DFT results

Sr2Al2Si2P3N3 (P1) was studied in BLYP (remark: doubtful: it includes the strain energy of another functional's geometry), where its mixing energy relative to SrAlSiN₃ and SrAlSiP₃ in the P21 structure equals 99.72 meV/atom.